Calculated properties

Calculations on interstitial Ar in rhombohedral Bi2Te3 with HSE06 hybrid DFT (remark: a lower state may be missing; spin-orbit coupling matters here, and is left out; the carriers may be the host's own; a charge may not be stable; this method missed its lab check) yield a charge-state transition level (+2/0) referenced to the VBM of 0.08 eV and a charge-state transition level (+2/0) under the CBM of 0.78 eV.
With HISS, we obtain for a Se dopant on an O site in c-In2O3 (N↑ − N↓ equivalent to 1 μB at q = +3 and 0 μB at q = +2, higher-lying local minimum at q = +2) (remark: it has rearranged away from the named sites; one charge is never the lowest (negative U); the host also self-traps holes; such values missed their lab check) a photon energy of vertical emission on hole capture at charge +2, if radiative of 0.29 eV and an E_opt (vertical), hole photoionization to the valence band from charge +3 of 2.91 eV.
Calculations on an O vacancy near the interface of Hf0.5Zr0.5O2/SiO2 on Si(001) (2.6 Å into the amorphous SiO2 from interface 4, the lower (001) face of Si against SiO2, at a site bonded to 2 Si) with HISS (remark: one site in one model; one charge is only metastable; includes a wider rearrangement of the stack; not converged with the cell's size; the same calculation in HSE06 missed its lab check) yield a (+1/0) charge transition level above the Si VBM of -0.94 eV.
With HISS, we obtain for vacant O site in amorphous In–Sn–Zn oxide (In:Sn:Zn = 1:1:1) (site average, EF at the conduction-band edge, referenced to ½O2) (remark: a learned potential made the glass; not checked against measurements; some of its traps are shallow in r2SCAN, and may ionise in a larger cell) a defect formation energy, q = 0 of 3.84 eV.
Calculations on the complex formed by a Ti dopant on a Hf site and interstitial N in monoclinic HfO2 (N↑ − N↓ equivalent to 0 μB at q = +3 and 1 μB at q = +2, higher-lying local minimum at q = +2) with HISS (remark: it has rearranged away from the named sites; the host also self-traps holes; such values missed their lab check) yield a photon energy of vertical emission on hole capture at charge +2, if radiative of 2.24 eV and an E_opt (vertical), hole photoionization to the valence band from charge +3 of 4.58 eV.
Calculations on the reaction Si3H8* + I* → SiH3SiH2SiH2* + HI* on Si-terminated Mo3Si(110) precovered with 5.9 I per nm² (A = 1.35 nm²) with RPBE//rev-vdW-DF2 (remark: the layer rearranges into a higher form than its reference, and a lower one may exist) yield a reverse barrier height, Eb,rev, from products at infinite separation on the surface of 2.03 eV.
Calculations on Si-H bond cleavage in Si(SiH3)3-H (Si cluster model) by aqueous HF (with 2 extra explicit water molecules and 1 M etchant, via an associative route) with ωB97M-V/SMD//B3LYP-D4 (remark: this method missed its lab check) yield an electronic complexation energy (reactant complex minus separated reactants) of -18.1 kJ/mol, an electronic energy change from the isolated reactants to the first TS (silicon–fluorine bond formation and 2 hydrogen transfers) of 61.8 kJ/mol, a ΔEel(separated reactants → intermediate adduct) of 63.0 kJ/mol, an electronic energy of the second transition state relative to the separated reactants (Si-H breaks and 2 H transfers) of 94.8 kJ/mol and an electronic energy of the exit-channel complex relative to the separated-reactant asymptote of -57.0 kJ/mol.
With r²SCAN ΔSCF on r²SCAN+rVV10 geometries, we obtain for a C atom (in C12H35HfN4; bonded to 3 H and C; one of 4 alike) of reacted Hf(NEtMe)4 (turned into C12H35HfN4 (with H3 from the slab, on O)) on O/TiN(111) (1 ML in bulk-continuation N sites, 1/3 of the O present as OH) (adsorption density 0.62 nm⁻²) (remark: its lab check passed, but had no case like this; an idealized termination; other products may be lower; the hole is probably overscreened in this small cell) a C 1s binding energy (referenced to the Fermi level, calibrated to one measured line) of 286.46 eV.
Calculations on an O atom (bonded to 3 In; 2.49 Å from the defect) at an O vacancy (charge +2; the missing O was bonded to 4 In; nearest metals In at 2.3 Å, In at 2.5 Å, In at 2.6 Å, Zn at 3.2 Å and In at 3.4 Å) in amorphous In-Ga-Zn-O (In:Ga:Zn = 4:2:3) with r2SCAN meta-GGA (remark: not checked against measurements; a learned potential made the glass; without the cell's charged background, about 0.2 eV higher per unit of positive charge; with the core hole its sign may differ) yield an initial-state ΔBE(O 1s) vs. the O mean in the defect-free film of -0.14 eV and an initial-state O 1s core-level binding energy shift relative to the same atom in the defect-free structure of 0.34 eV.
With HSE06 (partly with r²SCAN force constants) + T-matrix and Boltzmann transport, we obtain for an Au dopant on a Zn site in zincite (ZnO) (charge state +1, off-center Au, free-carrier scattering neglected, defect concentration 1×10²⁰ cm⁻³, directionally averaged) (remark: the same calculation in r2SCAN missed its lab check on dopants that give free carriers; the defect's scattering is probably a little low) a lattice thermal conductivity reduction at 300 K of 48 % and an extra thermal resistivity at T = 300 K of 17 m K/kW.
With binary-encounter-Bethe (BEB) theory on Hartree-Fock orbitals with an ωB97M-V threshold, we obtain for gaseous Co(CO)2(NO)(NCMe) (name: (acetonitrile)dicarbonyl(nitrosyl)cobalt) (remark: not checked against measurements; its ionization threshold is unsure; spin-contaminated) a Maxwellian electron-impact ionization rate coefficient at Te = 2 eV of 6.7e-16 m³/s, a Maxwellian electron-impact ionization rate coefficient at Te = 3 eV of 3.5e-15 m³/s and a Maxwellian electron-impact ionization rate coefficient at Te = 5 eV of 1.8e-14 m³/s.
With B3LYP-D4/C-PCM, we obtain for the second transition state in the aqueous cleavage of the Si-O bond of SiF3-OSiH3 (a cluster model of SiO2) by HF (4 further explicit waters, etchant at 1 mol/L, associative path; at this point: Si-O forms) a Si–O(leaving group) distance of 1.700 Å, a magnitude of the unstable-mode frequency of 63 cm-1, a bond-forming Si–O distance of 2.920 Å and an attack angle relative to the bond to the leaving group of 75 degrees.